{"compound": "an O vacancy in amorphous In-Ga-Zn oxide (In:Ga:Zn = 3:1:1)", "system": "168-atom sample no. 6", "method": "r²SCAN + transition-state theory", "remark": "a learned potential made the glass; not checked against measurements", "log D0 (base 10, D0 in cm²/s) from the Arrhenius relation D = D0 exp(-Ea/kT), q = +2, 100 to 400 °C": -1.2}
{"compound": "interstitial hydrogen in amorphous indium zinc oxide (In:Zn = 1:2)", "system": "number of atoms: 156, sample index: 2", "method": "HSE06 + transition-state theory with r²SCAN prefactors", "remark": "a learned potential made the glass; the activation energy is too high, to judge by measurements; corrected for the glass's own relaxation", "log D0 (base 10, D0 in cm²/s) from the Arrhenius relation D = D0 exp(-Ea/kT), q = +1, 100 to 400 °C": -1.1}
{"compound": "interstitial H in a non-crystalline In-Ga-Zn mixed oxide (In:Ga:Zn = 1:3:2 by moles of metal)", "system": "number of atoms: 168, sample index: 1", "method": "HSE06 (relaxed in HSE06) + transition-state theory with r²SCAN prefactors", "remark": "a learned potential made the glass; the activation energy is too high, to judge by measurements", "log D0 (base 10, D0 in cm²/s) from the Arrhenius relation D = D0 exp(-Ea/kT), q = +1, 100 to 400 °C": -1.4}
{"compound": "interstitial hydrogen in amorphous indium zinc oxide (In:Zn = 5:1)", "system": "number of atoms: 174, sample index: 7", "method": "r²SCAN + transition-state theory", "remark": "a learned potential made the glass; the activation energy is too high, to judge by measurements", "log D0 (base 10, D0 in cm²/s) from the Arrhenius relation D = D0 exp(-Ea/kT), q = +1, 100 to 400 °C": -2.0}
{"compound": "interstitial hydrogen in amorphous indium zinc oxide (In:Zn = 2:1)", "system": "number of atoms: 168, sample index: 5", "method": "DD-PBE0 + transition-state theory with r²SCAN prefactors", "remark": "a learned potential made the glass; the activation energy is too high, to judge by measurements", "log D0 (base 10, D0 in cm²/s) from the Arrhenius relation D = D0 exp(-Ea/kT), q = +1, 100 to 400 °C": -0.9}
{"compound": "interstitial H in a non-crystalline In-Ga-Zn mixed oxide (In:Ga:Zn = 4:2:3 by moles of metal)", "system": "number of atoms: 168, sample index: 1", "method": "HSE06 (relaxed in HSE06) + transition-state theory with r²SCAN prefactors", "remark": "a learned potential made the glass; the activation energy is too high, to judge by measurements", "log D0 (base 10, D0 in cm²/s) from the Arrhenius relation D = D0 exp(-Ea/kT), q = +1, 100 to 400 °C": -0.2}